Simulation summary

Compound; Space group; Case; Method; Result
HfZrSe₄; P4/nbm, #125; -; PBE; volume 24.1 Å³ per atom
TiRuO4; P21/c; +3% biaxial strain in the (010) plane, other dimensions held; LDA; magnetic moment 0.00 Bohr magnetons per atom